Calculated properties

1. Mg5S3Se2 (Cm), (010) surface, 8.2 Å film: HSE calculated band gap E_g 4.0 eV
2. CdSiCl6 (R3): LDA (remark: doubtful) m_h* (harmonic average over directions) 2.753 m_e
3. RuMoN2 (Pnnm): PET-MAD-S 1.6 (machine-learned potential) (remark: without LO-TO splitting) highest Γ-point phonon frequency 600 cm^-1
4. Ga6P5As (P3m1): GGA-PBEsol lattice constant a 3.872 Å, cell length c 18.95 Å
5. ordered ZnS0.75Te0.25 (Amm2): GGA-PBEsol formation energy from the elements -0.7 eV atom⁻¹
6. TiHf2S6 (C2/m): r²SCAN+D3(BJ) mean atomic volume 21 Å^3/atom
7. W2V4RuTiO20 (Pm): GGA-PBE mean atomic volume 16 Å^3/atom
8. Cu3AsSe4 (I-42m): PBE+D3 density of states within about 0.4 eV of the Fermi energy 0.421 states/eV per atom
9. Zn5S4Te (I-4m2): PET-OMat-S (machine-learned potential) shear modulus (VRH average) 29.10 GPa, Hill Young's modulus E_H 75.44 GPa, elastic tensor component C11 110.6 GPa, elastic tensor component C12 25.86 GPa, elastic tensor component C13 49.58 GPa, elastic tensor component C33 84.73 GPa
10. BiAuNi2 (Fm-3m), (110) surface plane, 8.9 Å film: GGA-PBEsol avg. NN distance r_NN 2.612 Å, z_max − z_min of the slab's atomic positions 7.567 Å, smallest interatomic separation 2.582 Å
11. FeCrOs2Sb6As2 (Cm): PET-OMat-S (machine-learned potential) formation energy from the elements 0.0 eV atom⁻¹
12. SrZrO2 (R3m): r²SCAN+rVV10 (remark: doubtful) m_h* (harmonic average over directions) 1.389 m_e
13. NbScB2 (Pmn2_1): MACE-MPA-0 (machine-learned potential) compression modulus 190 GPa
14. Sn2SiGe3 (P3m1): GGA-PBEsol compression modulus 60 GPa
15. Mo4S5TeSe2 (Pm): r²SCAN (remark: doubtful) CBM effective mass 0.82 m_e
16. GaInPAs (Pm): GGA-PBEsol transverse acoustic velocity v_T in polycrystalline form 2.677 km s⁻¹, Debye temperature from elastic constants 308.1 K